Computed values

- CH₂C adsorbate on Ru(101̄5): rev-vdW-DF2 minimum bond length from adsorbed-species carbon to surface ruthenium 2.03 angstrom, d(C–C) in the adsorbate 1.46 angstrom, r_max(C–H), adsorbate-internal bonds 1.15 angstrom